Computed values

When an O vacancy near the interface of amorphous La2O3 on amorphous SiO2 (2.9 Å into the amorphous La2O3 from interface 2, at a site bonded to 4 La) is calculated with DFT (r2SCAN) (remark: one site in one model; the glass itself may hold the carrier; includes a wider rearrangement of the stack; the carrier is trapped on other atoms nearby; not converged with the cell's size; the same calculation in HSE06 missed its lab check), the thermodynamic transition level ε(+1/0) relative to the valence band maximum of amorphous La2O3 is 3.64 eV.